Computed values

According to LDA+U, rhombohedral Ba2CuO2F (#166) (remark: doubtful) has a hole effective mass (harmonic mean over directions) of 3.279 m_e. At the r2SCAN meta-GGA level, Cs2AsF5 (I4mm) (remark: doubtful) shows a hole effective mass (harmonic mean over directions) of 7.867 m_e. According to r2SCAN+D3(BJ), orthorhombic Y4S3O4 (#38) has a hole effective mass (harmonic mean over directions) of 0.898 m_e. At the r2SCAN+rVV10 level, orthorhombic Sc4Se3SCl4 (#42) (remark: doubtful) shows a hole effective mass (harmonic mean over directions) of 0.606 m_e. According to DFT (PBEsol), monoclinic CrGaNbVO8 (#8) (remark: doubtful) has a hole effective mass (harmonic mean over directions) of 4.314 m_e. According to r2SCAN meta-GGA, orthorhombic Rb2Au2SeS3 (#38) (remark: doubtful) has a hole effective mass (harmonic mean over directions) of 0.995 m_e. According to AK13, monoclinic In2AlGaSe4 (#8) has a hole effective mass (harmonic mean over directions) of 0.552 m_e. According to DFT (PBEsol), rhombohedral Al5As2Sb3 (#160) has a hole effective mass (harmonic mean over directions) of 0.214 m_e. At the r2SCAN meta-GGA level, rhombohedral Al5P2As2N (#160) shows a hole effective mass (harmonic mean over directions) of 0.335 m_e. At the rVV10 level, monoclinic YHSe2 (#11) shows a hole effective mass (harmonic mean over directions) of 0.529 m_e, a VRH shear modulus G of 15.24 GPa, a VRH-averaged elastic modulus E of 38.51 GPa and a Poisson's ratio (Voigt–Reuss–Hill average) of 0.264. According to rev-vdW-DF2, In2Al2AsSb3 (Pmm2) (remark: doubtful: the gap is so narrow that the bands may be inverted) has a hole effective mass (harmonic mean over directions) of 0.056 m_e. At the DFT (PBEsol) level, monoclinic Ag3Mg2BiO6 (#12) (remark: doubtful: the gap is so narrow that the bands may be inverted) shows a hole effective mass (harmonic mean over directions) of 1.082 m_e. According to DFT (PBEsol), CsRb3Cl8 (Cm) (remark: doubtful) has a hole effective mass (harmonic mean over directions) of 1.321 m_e. At the r2SCAN meta-GGA level, orthorhombic Al2GaBAs4 (#25) shows a hole effective mass (harmonic mean over directions) of 0.207 m_e and a Γ-point frequency of the computational cell's topmost phonon branch of 583.2 cm-1. At the DFT (PBEsol) level, orthorhombic InAl3Sb2As2 (#38) (remark: doubtful: the gap is so narrow that the bands may be inverted) shows a hole effective mass (harmonic mean over directions) of 0.107 m_e. According to TASK, tetragonal CuSc3P2Te2 (#115) has a hole effective mass (harmonic mean over directions) of 1.313 m_e. According to r2SCAN+rVV10, monoclinic Sn4S5O (#8) has a hole effective mass (harmonic mean over directions) of 1.375 m_e and a Γ-point frequency of the computational cell's topmost phonon branch of 522.2 cm-1. At the r2SCAN+D3(BJ)-ATM level, orthorhombic Rb2PdO2 (#36) shows a hole effective mass (harmonic mean over directions) of 2.230 m_e. At the DFT (PBEsol) level, CaHgF4 (P4/nmm) (2 + 2 superlattice) (remark: doubtful) shows a hole effective mass (harmonic mean over directions) of 3.466 m_e. According to r2SCAN meta-GGA, trigonal PbZn3SSe3 (#156) has a hole effective mass (harmonic mean over directions) of 0.451 m_e. According to DFT (PBEsol), orthorhombic RuTeSe (#31) has a hole effective mass (harmonic mean over directions) of 0.521 m_e, a VRH shear modulus G of 78.25 GPa, a VRH-averaged elastic modulus E of 196.5 GPa, a Poisson's ratio (Voigt–Reuss–Hill average) of 0.255 and a polycrystalline longitudinal elastic wave velocity vl of 5.318 km s⁻¹. According to WC, trigonal SrZnCdF6 (#149) (remark: doubtful) has a hole effective mass (harmonic mean over directions) of 4.243 m_e. At the r2SCAN meta-GGA level, triclinic Na2HPS4 (#1) shows a hole effective mass (harmonic mean over directions) of 1.530 m_e, a VRH shear modulus G of 6.13 GPa, a VRH-averaged elastic modulus E of 15.92 GPa, a Poisson's ratio (Voigt–Reuss–Hill average) of 0.299 and a polycrystalline longitudinal elastic wave velocity vl of 3.375 km s⁻¹. At the r2SCAN+D3(BJ) level, monoclinic P2Se (#11) (remark: doubtful: the gap is so narrow that the bands may be inverted) shows a hole effective mass (harmonic mean over directions) of 0.397 m_e. At the LAK level, trigonal KRhTe2 (#164) shows a hole effective mass (harmonic mean over directions) of 0.593 m_e. At the GLLB-SC level, MgZnSi2P4 (I-4) shows a hole effective mass (harmonic mean over directions) of 0.368 m_e. At the DFT (PBEsol) level, monoclinic RbSnH2 (#5) (remark: doubtful) shows a hole effective mass (harmonic mean over directions) of 1.366 m_e. According to r2SCAN meta-GGA, hexagonal LiNbTe2 (#194) has a hole effective mass (harmonic mean over directions) of 0.781 m_e. At the LMBJ level, orthorhombic NaLi2Sb (#38) (remark: doubtful) shows a hole effective mass (harmonic mean over directions) of 0.564 m_e. According to HLE17, cubic TaPtTl (#216) has a hole effective mass (harmonic mean over directions) of 0.127 m_e. At the DFT (PBEsol) level, rhombohedral Cs2K2ZnSb2 (#166) shows a hole effective mass (harmonic mean over directions) of 1.365 m_e, a VRH shear modulus G of 6.15 GPa, a VRH-averaged elastic modulus E of 15.70 GPa, an elastic tensor component C11 of 20.99 GPa and an elastic tensor component C12 of 7.93 GPa. According to DFT-LDA, orthorhombic Sr2Mg2SeS3 (#25) has a hole effective mass (harmonic mean over directions) of 0.508 m_e.